compound	space group	case	functional	remark	E_vac − EF [eV]
intermetallic Ta₂W	-	(001)-oriented film, approximately 10 Å thick, with Nb on the outermost Ta sites	HSEsol	-	3.87
intermetallic Ca₃Pd₂Au	-	(110)-oriented film, film thickness ~7 Å	TM	-	3.21
magnesium ruthenium rhodium silicide (MgRuRhSi)	F4̄3m, #216	(110) facet, 10.5-Å-thick slab	DFT-LDA	-	4.60
intermetallic Ta₂NbAl₂	-	(100)-oriented film, roughly 14 angstroms thick, using the ordered phase's crystallographic axes, outermost aluminum atoms replaced by zinc	optB88-vdW	-	3.86
Ca5Mg4Al	P4/mmm	(110) surface, 8.2 Å film	MS0	-	3.11
intermetallic Fe₂Pd₈Ag	C2/m, #12	(100) facet, 19.8-Å-thick slab	r2SCAN meta-GGA	-	4.44
intermetallic YScRuAg	P4mm, #99	(110) facet, 11.7-Å-thick slab	r2SCAN meta-GGA	-	3.60
intermetallic Au₅AgZn₄	P4/mmm, #123	(110) facet, 4.3-Å-thick slab	r2SCAN meta-GGA	-	4.49
intermetallic Li₄SrBi₂	R3̄m, #166	(101̄0) facet, 4.1-Å-thick slab	r2SCAN meta-GGA	-	2.69
perovskite GdTiO₃	-	(001) facet, 5.3-Å-thick slab	r2SCAN meta-GGA	doubtful: the cells may be in different spin or electronic states, so their differences needn't come from the stated change	2.95
intermetallic MgSc₃Ni₂	P4/mmm, #123	(110) facet, 6.7-Å-thick slab	DFT (PBEsol)	-	3.50
Hf3Zn2In	P4/mmm	(110) surface, 8.5 Å film	r²SCAN+rVV10	-	4.05
magnesium palladium antimonide (Mg₂Pd₃Sb)	P3̄m1, #164	(101̄0) facet, 11.7-Å-thick slab	r2SCAN meta-GGA	-	4.35
calcium silver copper silicide (CaAgCuSi₂)	I4̄m2, #119	(100) facet, 4.1-Å-thick slab	HSE06 hybrid DFT	-	3.50
palladium gold antimonide (Pd₅Au₂Sb)	I4/mmm, #139	(100) facet, 10.2-Å-thick slab	DFT (PBEsol)	-	4.96
HfZrB4	P6/mmm	(11-20) surface, 7.9 Å film	HISS+SOC	-	4.25
intermetallic Sc₂RuPd	P4/mmm, #123	(110) facet, 9.1-Å-thick slab	HSE06 hybrid DFT	-	3.93
intermetallic HfTiNbPd	P4mm, #99	(110) facet, 11.5-Å-thick slab	HSE06 hybrid DFT	-	4.13
intermetallic VAgAl₂	P4/mmm, #123	(110) facet, 9.7-Å-thick slab	r²SCAN+D3(BJ)-ATM	-	4.44
Hf2CoNi6	C2/m	(001) surface, 5.9 Å film	r2SCAN meta-GGA	-	4.83
intermetallic YTi₂Ir₂	I4/mmm, #139	(100) facet, 8.4-Å-thick slab	MVS	-	3.69
intermetallic TiIrPdCu	F4̄3m, #216	(110) facet, 8.5-Å-thick slab	HSE06 hybrid DFT	doubtful: the cells may differ in a second way, such as a distortion that only some of them made, so their differences needn't come from the stated change	4.45
YbNi2Ge2	I4/mmm	(100) surface, 4.0 Å film	r2SCAN meta-GGA	-	4.18
Nb6WPd	I4/mmm	(100) surface, 4.6 Å film	DFT (PBEsol)	-	4.37